{"formula": "amorphous Hf₂Si₂O₅N₂ network", "case": "reaction Hf-N + H2 → Hf-H + H-N of one molecule with one Hf-N bond, avg. over 3 typical bond sites", "xc": "PBE0-D3(BJ) on r²SCAN+rVV10 geometries", "remark": "barely checked against measurements; a learned potential made the glass; probably about 0.2 eV too low, to judge by coupled cluster on molecules; the search is unsure in glasses with a metal; at some sites the attacked bond doesn't fully break; at some sites the product is barely a minimum; at some sites a higher saddle may lie on the way; at some sites it includes a lasting rearrangement of the glass", "transition-state energy (relative to the free gas and the empty glass) [eV]": 1.92}
{"formula": "W2C", "sg": "P-31m", "case": "Au on W's site, rich limits set by the pure elements or spontaneous vacancies, ignoring other compounds", "xc": "RPBE on r²SCAN geometries", "remark": "not checked against measurements", "solution energy (W-rich, Au from bulk Au) [eV]": 2.60, "solution energy (C-rich, Au from bulk Au) [eV]": 2.55}